Computed values

crystal  symmetry  theory  calculated smallest direct gap [eV]  hole mass (harmonic mean over directions) [m_e]
C6H5IN2  P-1, No. 2  HSE06+D3(BJ)  2.259  3.680